{"formula": "unsupported 6-cation-layer Hf₀.₅Zr₀.₅O₂ (001) slab cleaved from the antipolar Pbca phase", "case": "10.0 × 5.2 × 5.1 Å cell for indexing, Hf and Zr alternating by plane, bare, 2 Y replacing Hf and 1 V_O per 53 Å² cell, dopants in the middle layers of the film", "xc": "r²SCAN on r²SCAN+rVV10 geometries", "remark": "not checked against measurements; includes a rearrangement of a face", "dopant formation energy with bixbyite Y₂O₃ as source and monoclinic HfO₂ as sink [eV per Y]": 0.286, "magnitude of the dopant-induced change in the vacuum potential step across the slab [eV]": 0.50}